formula	space group	system	functional	remark	Eem for electron capture at q = -1 (vertical, if radiative) [eV]	optical ionization energy (vertical) for electron detrapping from charge -2 [eV]	Eem for hole capture at q = -2 (vertical, if radiative) [eV]	vertical absorption energy for exciting a valence band electron to the defect at charge -1 [eV]
hafnium oxide (HfO2)	Pca2_1, No. 29	vacancy on the Hf sublattice, total magnetic moment 1 μB for q = -1 and 0 μB for q = -2	HSE06	such energies were too low in their lab check	2.59	5.65	0.44	3.50